DFT results

fcc Al | PBEsol+D3(BJ) | N(E) within ~0.2 eV of EF 0.374 states/eV per atom | average band velocity magnitude at EF 14.80 10⁵ m/s
trigonal Pb₃Nb₂TiO₉ (No. 164), in the Ba₃Nb₂TiO₉ lattice | HISS | computed band gap 0.00 eV